## monoclinic Co2Ni2SiGe [#6], uniaxial strain ε = +0.75% along [001]
PBEsol results
largest Co–ligand distance in the first coordination shell: 2.782 Å
strain averaged over the two transverse directions: -0.254 %

## triclinic CrPt2CoO4 [#2], +1.6% (010) biaxial strain
PBEsol results
largest Co–ligand distance in the first coordination shell: 1.920 Å
out-of-plane strain ε_⊥ for the (010) orientation: -1.754 %

## orthorhombic RhCo11 [#25], under 20 GPa
PBEsol results
largest Co–ligand distance in the first coordination shell: 2.465 Å
ΔV/V_0: -6.862 %

## monoclinic CoPt2Ni [#8], uniaxial strain ε = -1% along [100]
PBEsol results
largest Co–ligand distance in the first coordination shell: 2.723 Å
strain averaged over the two transverse directions: 0.329 %

## monoclinic Mo2CoS4 [#12], +1% (010) biaxial strain
PBE results
largest Co–ligand distance in the first coordination shell: 2.340 Å
out-of-plane strain ε_⊥ for the (010) orientation: -0.585 %

## monoclinic Ru2Co2CuAl3 [#10], +3% (001) biaxial strain
PBE results
largest Co–ligand distance in the first coordination shell: 2.563 Å
out-of-plane strain ε_⊥ for the (001) orientation: -2.994 %

## safflorite (CoAs2) [#58]
PBE results
largest Co–ligand distance in the first coordination shell: 2.373 Å

## orthorhombic FeCoMnNi [#47], uniaxial strain ε = -2% along [100]
PBEsol results
largest Co–ligand distance in the first coordination shell: 2.469 Å
strain averaged over the two transverse directions: 0.743 %

## orthorhombic Co2Cu2Al [#44], uniaxial strain ε = -1% along [100]
PBEsol results
largest Co–ligand distance in the first coordination shell: 2.713 Å

## orthorhombic Co4Pt3Pd [#47], under 12 GPa
PBEsol results
largest Co–ligand distance in the first coordination shell: 2.617 Å
ΔV/V_0: -4.377 %

## orthorhombic Co2Ge [#62], +2% (010) biaxial strain
PBEsol results
largest Co–ligand distance in the first coordination shell: 2.817 Å
out-of-plane strain ε_⊥ for the (010) orientation: -1.834 %

## monoclinic RuRhCo2 [#8], +2% (010) biaxial strain
PBE results
largest Co–ligand distance in the first coordination shell: 2.688 Å
out-of-plane strain ε_⊥ for the (010) orientation: -1.385 %